{"formula": "Sr2ScTaO6", "sg": "P4/mmm", "xc": "DFT-PBEsol", "remark": "doubtful", "m_e* [mₑ]": 0.43}
{"formula": "YScInN3", "sg": "P3m1", "case": "+1.5% shear, axes [11-20] and [1-100]", "xc": "vdW-DF2", "remark": "doubtful", "m_e* [mₑ]": 0.51}
{"formula": "RbAu3Se2", "sg": "P-3m1", "xc": "revPBE", "m_e* [mₑ]": 0.33}
{"formula": "Ruddlesden-Popper Sr2ZrO4", "xc": "MS2", "remark": "doubtful", "m_e* [mₑ]": 0.53}